Computed values

r²SCAN+rVV10 predicts that RbNaTiO3 (space group Cmcm) has a crystal density of 3.86 g/cc, a decomposition energy ΔEd (compound minus competing phases) of -20 meV atom⁻¹ and a crystal binding energy relative to isolated atoms of 5.28 eV atom⁻¹.

r2SCAN meta-GGA predicts that hexagonal RbZnBe3F9 (space group P-6c2) has an E_form of -3.28 eV atom⁻¹.